First-principles data

With optB88-vdW, we obtain for a neutral ruthenium monovacancy in tetragonal Zr₄RuPd (P4/mmm) (supercell of 24 atoms) a near-Fermi-level density of states (DOS, window half-width ≈ 0.4 eV) of 0.804 states/eV per atom.
With hybrid DFT (HSE06), we obtain for orthorhombic BaCo₂S₃ (Cmcm) a near-Fermi-level density of states (DOS, window half-width ≈ 0.4 eV) of 0.031 states/eV per atom, a spin polarization ratio near the Fermi energy of -50.38 % and a maximum site-projected spin moment of 2.415 Bohr magnetons.
With DFT (r2SCAN), we obtain for a neutral aluminum monovacancy in rhombohedral Ag₄Al₃ (R3) (supercell of 28 atoms) a near-Fermi-level density of states (DOS, window half-width ≈ 0.4 eV) of 0.266 states/eV per atom.
Calculations on a neutral Co-on-Al antisite (next to 4 Co and 4 Ta) in TiTaCo2Al4 (P4mm) (32-atom cell) with DFT (PBEsol) yield a near-Fermi-level density of states (DOS, window half-width ≈ 0.4 eV) of 0.758 states/eV per atom, a spin polarization ratio near the Fermi energy of 0.54 %, a total magnetic moment per cell of 1.559 Bohr magnetons and a maximum site-projected spin moment of 0.781 Bohr magnetons.
With DFT (LDA), we obtain for Sn substituting for Si (next to 2 Fe and 7 Zr) in Zr3Fe2Si3 (Cmcm) (1 in 18) a near-Fermi-level density of states (DOS, window half-width ≈ 0.4 eV) of 0.835 states/eV per atom.
With MS-PBEl, we obtain for tetragonal Ca₂MgAg₄Al₃ (P-4m2) a near-Fermi-level density of states (DOS, window half-width ≈ 0.4 eV) of 0.461 states/eV per atom.
Calculations on a neutral oxygen interstitial in cubic Fr₂KAgF₆ (Fm-3m) (supercell of 30 atoms) with hybrid DFT (HSE06) (remark: doubtful: the average over energy may be far from the value at the Fermi level itself, and can even change the other way) yield a near-Fermi-level density of states (DOS, window half-width ≈ 0.4 eV) of 0.003 states/eV per atom.
Calculations on a neutral Pt vacancy (5-fold site) in Sr3Pt4Ga7 (P-1) (28-atom cell) with hybrid DFT (HSE06) yield a near-Fermi-level density of states (DOS, window half-width ≈ 0.4 eV) of 0.355 states/eV per atom.